{"formula": "gaseous RuO4", "case": "name: ruthenium tetroxide", "xc": "B2GP-PLYP-D3(BJ)//ωB97X-D3(BJ)", "remark": "not checked against measurements", "E(neutral) − E(anion) with both at the neutral equilibrium geometry [eV]": 1.71, "adiabatic EA [eV]": 2.46}
{"formula": "gaseous La(SH)", "case": "name: (sulfanyl)lanthanum", "xc": "B2GP-PLYP-D3(BJ)//ωB97X-D3(BJ)", "remark": "not checked against measurements; spin-contaminated", "E(neutral) − E(anion) with both at the neutral equilibrium geometry [eV]": 0.73, "adiabatic EA [eV]": 0.77, "anion vertical electron detachment energy (VEDE) [eV]": 0.84}
{"formula": "gaseous CFCl2I", "case": "name: dichlorofluoroiodomethane", "xc": "CCSD(T)//ωB97X-D3(BJ)", "remark": "not checked against measurements", "E(neutral) − E(anion) with both at the neutral equilibrium geometry [eV]": 0.42, "adiabatic EA [eV]": 1.53}
{"formula": "gaseous IrI", "case": "name: iridium monoiodide", "xc": "r2SCAN-D4//ωB97X-D3(BJ)", "remark": "not checked against measurements; includes a large, rough spin-orbit shift; probably a little low, as the bonds to iodine come out too short", "E(neutral) − E(anion) with both at the neutral equilibrium geometry [eV]": 1.72}
{"formula": "gaseous PdF4", "case": "name: palladium tetrafluoride", "xc": "ωB97M-V//ωB97X-D3(BJ)", "remark": "not checked against measurements", "E(neutral) − E(anion) with both at the neutral equilibrium geometry [eV]": 5.80, "adiabatic EA [eV]": 6.29, "anion vertical electron detachment energy (VEDE) [eV]": 6.53}
{"formula": "gaseous Mn(CO)2", "case": "name: dicarbonylmanganese", "xc": "ωB97M-V//ωB97X-D3(BJ)", "remark": "not checked against measurements; spin-contaminated", "E(neutral) − E(anion) with both at the neutral equilibrium geometry [eV]": 0.53}
{"formula": "gaseous MoOI2", "case": "name: diiodooxomolybdenum", "xc": "CCSD(T)//ωB97X-D3(BJ)", "remark": "not checked against measurements; probably a little low, as the bonds to iodine come out too short", "E(neutral) − E(anion) with both at the neutral equilibrium geometry [eV]": 2.21, "anion vertical electron detachment energy (VEDE) [eV]": 2.33}
{"formula": "gaseous TiFCl2", "case": "name: dichlorofluorotitanium", "xc": "CCSD(T)//ωB97X-D3(BJ)", "remark": "not checked against measurements", "E(neutral) − E(anion) with both at the neutral equilibrium geometry [eV]": 1.34, "adiabatic EA [eV]": 1.68, "anion vertical electron detachment energy (VEDE) [eV]": 2.17}
{"formula": "gaseous AlH2I", "case": "name: dihydridoiodoaluminium", "xc": "CCSD(T)//ωB97X-D3(BJ)", "remark": "not checked against measurements", "E(neutral) − E(anion) with both at the neutral equilibrium geometry [eV]": 0.29, "adiabatic EA [eV]": 0.89, "anion vertical electron detachment energy (VEDE) [eV]": 1.71}
{"formula": "gaseous AuF", "case": "name: gold monofluoride", "xc": "B2GP-PLYP-D3(BJ)//ωB97X-D3(BJ)", "remark": "not checked against measurements", "E(neutral) − E(anion) with both at the neutral equilibrium geometry [eV]": 2.11, "adiabatic EA [eV]": 2.20, "anion vertical electron detachment energy (VEDE) [eV]": 2.44}
{"formula": "gaseous FeCl2", "case": "name: iron dichloride", "xc": "B2GP-PLYP-D3(BJ)//ωB97X-D3(BJ)", "remark": "not checked against measurements; spin-contaminated", "E(neutral) − E(anion) with both at the neutral equilibrium geometry [eV]": 1.92, "adiabatic EA [eV]": 1.92, "anion vertical electron detachment energy (VEDE) [eV]": 1.97}
{"formula": "gaseous CuCp(OH)", "case": "name: (cyclopentadienyl)(hydroxo)copper", "xc": "B2GP-PLYP-D3(BJ)//ωB97X-D3(BJ)", "remark": "not checked against measurements; the double hybrid and the other functionals disagree", "E(neutral) − E(anion) with both at the neutral equilibrium geometry [eV]": 2.62, "adiabatic EA (anion rearranges during geometry optimization) [eV]": 3.13}
{"formula": "gaseous OsO4", "case": "name: osmium tetroxide", "xc": "CCSD(T)//ωB97X-D3(BJ)", "remark": "not checked against measurements; a large triples correction", "E(neutral) − E(anion) with both at the neutral equilibrium geometry [eV]": 1.55, "anion vertical electron detachment energy (VEDE) [eV]": 2.22}
{"formula": "gaseous CuBr", "case": "name: copper monobromide", "xc": "ωB97M-V//ωB97X-D3(BJ)", "remark": "not checked against measurements", "E(neutral) − E(anion) with both at the neutral equilibrium geometry [eV]": 1.25, "adiabatic EA [eV]": 1.31, "anion vertical electron detachment energy (VEDE) [eV]": 1.44}
{"formula": "gaseous CaI2", "case": "name: calcium diiodide", "xc": "r2SCAN-D4//ωB97X-D3(BJ)", "remark": "not checked against measurements; probably a little low, as the bonds to iodine come out too short", "E(neutral) − E(anion) with both at the neutral equilibrium geometry [eV]": 1.05, "anion vertical electron detachment energy (VEDE) [eV]": 1.44}
{"formula": "gaseous Co(CO)3", "case": "name: tricarbonylcobalt", "xc": "r2SCAN-D4//ωB97X-D3(BJ)", "remark": "not checked against measurements; the double hybrid and the other functionals disagree", "E(neutral) − E(anion) with both at the neutral equilibrium geometry [eV]": 1.64, "adiabatic EA [eV]": 2.11, "anion vertical electron detachment energy (VEDE) [eV]": 2.43}
{"formula": "gaseous Mo(MeCp)2", "case": "name: bis(methylcyclopentadienyl)molybdenum", "xc": "ωB97M-V//ωB97X-D3(BJ)", "remark": "not checked against measurements", "E(neutral) − E(anion) with both at the neutral equilibrium geometry [eV]": 0.28, "adiabatic EA [eV]": 0.38, "anion vertical electron detachment energy (VEDE) [eV]": 0.54}
{"formula": "gaseous SiFBrI2", "case": "name: bromofluorodiiodosilane", "xc": "ωB97M-V//ωB97X-D3(BJ)", "remark": "not checked against measurements", "E(neutral) − E(anion) with both at the neutral equilibrium geometry [eV]": 0.19, "adiabatic EA [eV]": 1.52, "anion vertical electron detachment energy (VEDE) [eV]": 2.76}
{"formula": "gaseous MnCp2", "case": "name: bis(cyclopentadienyl)manganese", "xc": "PBE0-D3(BJ)//ωB97X-D3(BJ)", "remark": "not checked against measurements; a ground state's spin is unsure", "E(neutral) − E(anion) with both at the neutral equilibrium geometry [eV]": 0.15}
{"formula": "gaseous TaI3", "case": "name: tantalum triiodide", "xc": "B2GP-PLYP-D3(BJ)//ωB97X-D3(BJ)", "remark": "not checked against measurements; a ground state's spin is unsure; probably a little low, as the bonds to iodine come out too short", "E(neutral) − E(anion) with both at the neutral equilibrium geometry [eV]": 1.61}
{"formula": "gaseous TeI4", "case": "name: tellurium tetraiodide", "xc": "ωB97M-V//ωB97X-D3(BJ)", "remark": "not checked against measurements; probably a little low, as the bonds to iodine come out too short", "E(neutral) − E(anion) with both at the neutral equilibrium geometry [eV]": 2.48, "anion vertical electron detachment energy (VEDE) [eV]": 4.09}
{"formula": "gaseous MoBr", "case": "name: molybdenum monobromide", "xc": "PBE0-D3(BJ)//ωB97X-D3(BJ)", "remark": "not checked against measurements", "E(neutral) − E(anion) with both at the neutral equilibrium geometry [eV]": 1.10, "adiabatic EA [eV]": 1.26, "anion vertical electron detachment energy (VEDE) [eV]": 1.43}
{"formula": "gaseous IrBr", "case": "name: iridium monobromide", "xc": "PBE0-D3(BJ)//ωB97X-D3(BJ)", "remark": "not checked against measurements; includes a large, rough spin-orbit shift", "E(neutral) − E(anion) with both at the neutral equilibrium geometry [eV]": 1.75}
{"formula": "gaseous TiMeF2", "case": "name: difluoro(methyl)titanium", "xc": "CCSD(T)//ωB97X-D3(BJ)", "remark": "not checked against measurements; spin-contaminated", "E(neutral) − E(anion) with both at the neutral equilibrium geometry [eV]": 0.67}
{"formula": "gaseous AlCl2Br", "case": "name: bromodichloroaluminium", "xc": "B2GP-PLYP-D3(BJ)//ωB97X-D3(BJ)", "remark": "not checked against measurements", "E(neutral) − E(anion) with both at the neutral equilibrium geometry [eV]": 0.15, "adiabatic EA [eV]": 1.38, "anion vertical electron detachment energy (VEDE) [eV]": 2.61}
{"formula": "gaseous MoCp(CO)2(NO)", "case": "name: dicarbonyl(cyclopentadienyl)(nitrosyl)molybdenum", "xc": "PBE0-D3(BJ)//ωB97X-D3(BJ)", "remark": "not checked against measurements", "E(neutral) − E(anion) with both at the neutral equilibrium geometry [eV]": 0.28, "adiabatic EA [eV]": 0.92, "anion vertical electron detachment energy (VEDE) [eV]": 1.66}
{"formula": "gaseous Nb(NMe2)", "case": "name: (dimethylamido)niobium", "xc": "B2GP-PLYP-D3(BJ)//ωB97X-D3(BJ)", "remark": "not checked against measurements; spin-contaminated", "E(neutral) − E(anion) with both at the neutral equilibrium geometry [eV]": 0.43, "adiabatic EA [eV]": 0.47, "anion vertical electron detachment energy (VEDE) [eV]": 0.48}
{"formula": "gaseous La(OH)", "case": "name: hydroxolanthanum", "xc": "B2GP-PLYP-D3(BJ)//ωB97X-D3(BJ)", "remark": "not checked against measurements; spin-contaminated", "E(neutral) − E(anion) with both at the neutral equilibrium geometry [eV]": 0.32, "adiabatic EA [eV]": 0.35, "anion vertical electron detachment energy (VEDE) [eV]": 0.46}
{"formula": "gaseous Cr(acac)3", "case": "name: tris(acetylacetonato)chromium", "xc": "B2GP-PLYP-D3(BJ)//ωB97X-D3(BJ)", "remark": "not checked against measurements; an electronic state is unsure", "E(neutral) − E(anion) with both at the neutral equilibrium geometry [eV]": -0.38}
{"formula": "gaseous TiCl2I", "case": "name: dichloroiodotitanium", "xc": "B2GP-PLYP-D3(BJ)//ωB97X-D3(BJ)", "remark": "not checked against measurements; probably a little low, as the bonds to iodine come out too short", "E(neutral) − E(anion) with both at the neutral equilibrium geometry [eV]": 1.76, "anion vertical electron detachment energy (VEDE) [eV]": 2.54}
{"formula": "gaseous Mo(EtCp)(CO)(NO)", "case": "name: carbonyl(ethylcyclopentadienyl)(nitrosyl)molybdenum", "xc": "PBE0-D3(BJ)//ωB97X-D3(BJ)", "remark": "not checked against measurements", "E(neutral) − E(anion) with both at the neutral equilibrium geometry [eV]": 1.16, "adiabatic EA [eV]": 1.49, "anion vertical electron detachment energy (VEDE) [eV]": 2.02}
{"formula": "gaseous NiCp", "case": "name: (cyclopentadienyl)nickel", "xc": "PBE0-D3(BJ)//ωB97X-D3(BJ)", "remark": "not checked against measurements", "E(neutral) − E(anion) with both at the neutral equilibrium geometry [eV]": 0.67}